Computed values

r2SCAN (Freysoldt) gives fourfold-coordinated vacancy adjacent to Al in a 3 nm HfO<sub>2</sub> film on 1.4 nm of SiO<sub>2</sub> with a +0.4 V dipole a log10 of the threshold drift in mV of -0.434, a log10 of the gate leakage in A/cm² of -3.93 and a log10 of the telegraph noise in µV of 2.69.